First-principles data

Crystal  Symmetry  System  Theory  Remark  Result
trigonal Ta2NbC3  No. 143  in the unit cell of Ta2NbN3  DFT-PBEsol  -  density of states within about 0.4 eV of the Fermi energy 0.557 states/eV per atom
orthorhombic niobium pentoxide  No. 65  uniaxial strain ∥ [100]: -0.8%  PW91  doubtful: it includes the strain energy of another functional's geometry  E(ε) − E(0) 2.718 meV/atom
Ta2RuCu  P4mm  -  DFT-PBEsol  -  minimum optical phonon frequency ω_min at the Γ point (imaginary modes negative) 136.0 cm-1
tetragonal Ni4Co4CN  No. 123  -  DFT-PBE  -  net magnetization 0.80 Bohr magnetons per atom